Ba$_3$NpO$_6$ [C2/m, monoclinic]; r2SCAN; conduction-band effective mass 24.00 m_e
Rb4H2S [I41/amd]; r2SCAN; r²SCAN bandgap excluding SOC 3.36 eV
C$_4$H$_{12}$Cl$_2$CuN$_{20}$ [P4nc, tetragonal]; r²SCAN+rVV10; EFG tensor eigenvalue V$_{zz}$ for Cu -14.4 ×10²¹ V/m²; (V$_{xx}$ − V$_{yy}$)/V$_{zz}$ at the Cu site 0.00; Cu quadrupolar coupling magnitude 76.7 MHz; position of the highest-frequency peak in the copper NQR spectrum 38.3 MHz; EFG tensor eigenvalue V$_{zz}$ for C 1.36 ×10²¹ V/m²; (V$_{xx}$ − V$_{yy}$)/V$_{zz}$ at the C site 0.90
Ga$_2$PdSc$_2$ [P4/mbm, tetragonal]; r2SCAN; average interband dielectric loss factor ε″ over the 800–2500 nm band 32
ScRhIrIn [F-43m]; r2SCAN; Sc 3d orbital occupancy per atom 1.8; centre of gravity of the occupied Sc 3d states with respect to the Fermi energy -2.90 eV; Rh 4d orbital occupancy per atom 8.4; centre of gravity of the occupied Rh 4d states with respect to the Fermi energy -2.76 eV; Ir 5d orbital occupancy per atom 8.1; centre of gravity of the occupied Ir 5d states with respect to the Fermi energy -2.89 eV
CaS$_8$Si$_2$Y$_2$ [Cc, monoclinic]; r2SCAN; compression modulus 46 GPa
Ir$_7$Nb [Fm-3m, cubic]; r2SCAN; interband imaginary permittivity ε″ at 0.5 eV 78; interband imaginary permittivity ε″ at 0.75 eV 72; interband imaginary permittivity ε″ at 1 eV 51; interband imaginary permittivity ε″ at 1.25 eV 46; interband imaginary permittivity ε″ at 1.5 eV 48; interband imaginary permittivity ε″ at 2 eV 42
Pd4BaB [P6/mmm, #191]; r2SCAN; Ba 5p orbital occupancy per atom 5.9; centre of gravity of the occupied Ba 5p states with respect to the Fermi energy -13.21 eV; Pd 4d orbital occupancy per atom 9.3; centre of gravity of the occupied Pd 4d states with respect to the Fermi energy -2.82 eV; B 2p orbital occupancy per atom 2.4; centre of gravity of the occupied B 2p states with respect to the Fermi energy -4.25 eV